| formula | method | bulk modulus [GPa] | lab value |
|---|---|---|---|
| B3 AlSb | DFT (LDA) | 56 | bulk modulus = 58.1 GPa |
| rock-salt BaO | DFT (LDA) | 86 | bulk modulus = 74.06 GPa (298 K, isothermal) |